{"formula": "Cu2Mg2CdNiV4O16", "sg": "C2/m, #12", "xc": "r²SCAN+U", "volume [Å³/atom]": 11.3}
{"formula": "Co3Ir", "sg": "P63/mmc, #194", "xc": "DFT-r2SCAN", "formation energy [eV/atom]": 0.02}
{"formula": "Li2AgF6", "sg": "P42/mnm, #136", "case": "transition: Néel", "xc": "HSE06 fit to orders", "mean-field Néel temperature by the fit to orders in HSE06 [K]": 36, "Curie-Weiss temperature by the fit to orders in HSE06 [K]": -35, "magnon bandwidth by the fit to orders in HSE06 [meV]": 19}
{"formula": "ScBePS", "sg": "P3m1, #156", "xc": "diffusion Monte Carlo on cohesion (with LDA's fixed nodes)", "cohesive energy by diffusion Monte Carlo [eV per atom]": 4.67}
{"formula": "PtF2", "sg": "P21/c, #14", "xc": "DFT-r2SCAN", "calculated band gap [eV]": 0.70}
{"formula": "CaCoN", "sg": "P42/mmc, #131", "xc": "DFT-PBEsol", "shear modulus [GPa]": 63, "Young's modulus [GPa]": 160}
{"formula": "TiMn2", "sg": "P63/mmc", "xc": "DFT-r2SCAN", "net magnetic moment [μB/atom]": 0.00}
{"formula": "SrHfSnS5", "sg": "C2/m, #12", "xc": "DFT-r2SCAN", "density [g/cm³]": 4.31, "energy above competing phases [meV/atom]": 121, "cohesive energy [eV/atom]": 4.65}
{"formula": "Zr3AlB8", "sg": "P6/mmm", "xc": "DFT-r2SCAN", "volume [Å³/atom]": 9.9}
{"formula": "ZrMn2Ga2", "sg": "I4/mmm, #139", "xc": "DFT-r2SCAN", "volume [Å³/atom]": 17.0}
{"formula": "Sc2IrO6", "sg": "P-31m, #162", "xc": "DFT-r2SCAN", "shear modulus [GPa]": 108, "Young's modulus [GPa]": 277}
{"formula": "Rh2Si2Se", "sg": "Pbcn", "xc": "r²SCAN+rVV10", "density [g/cm³]": 6.97, "energy above competing phases [meV/atom]": 333, "cohesive energy [eV/atom]": 5.21, "states at Fermi level [per eV per atom]": 0.33}
{"formula": "SrZnSn", "sg": "P63/mmc", "xc": "DFT-r2SCAN", "density [g/cm³]": 5.33, "cohesive energy [eV/atom]": 2.80, "states at Fermi level [per eV per atom]": 0.127}
{"formula": "TaPd2Se4", "sg": "C2/m, #12", "xc": "r²SCAN+rVV10", "density [g/cm³]": 7.97, "energy above competing phases [meV/atom]": 65, "cohesive energy [eV/atom]": 4.60, "states at Fermi level [per eV per atom]": 0.07}
{"formula": "Mg2Si5N8", "sg": "Cc, #9", "xc": "DFT-r2SCAN", "shear modulus [GPa]": 112, "Young's modulus [GPa]": 274}
{"formula": "Hf6Nb2Mn11", "sg": "P-6m2, #187", "xc": "DFT-r2SCAN", "density [g/cm³]": 10.02, "energy above competing phases [meV/atom]": 30, "cohesive energy [eV/atom]": 4.69, "states at Fermi level [per eV per atom]": 0.71}